1. C$_{32}$H$_{26}$CoF$_6$N$_4$O$_6$ [P$\bar{1}$]: r2SCAN+rVV10 volume magnetization μ$_{0M}$ 0.048 T
2. Mn14FeGa [Cmmm]: r2SCAN volume magnetization μ$_{0M}$ 0.40 T, spin polarisation at the Fermi level 18 %
3. CuMnV4O12 [C2]: r2SCAN+U volume magnetization μ$_{0M}$ 0.19 T
4. GdCeSe$_4$S$_2$ [Amm2]: r2SCAN+rVV10 volume magnetization μ$_{0M}$ 0.49 T, spin polarisation at the Fermi level 57 %
5. PtNb$_{14}$Ti [Cmmm]: r2SCAN volume magnetization μ$_{0M}$ 0.058 T, spin polarisation at the Fermi level -6 %
6. Gd(C$_2$O$_4$)Cl·3H$_2$O [P2$_1$/c]: r2SCAN+rVV10 volume magnetization μ$_{0M}$ 0.46 T
7. UCrRa$_2$O$_6$ [Fm$\bar{3}$m]: r2SCAN+U volume magnetization μ$_{0M}$ 0.16 T
8. Ni(PF6)2 [P-1]: r2SCAN+U+rVV10 volume magnetization μ$_{0M}$ 0.14 T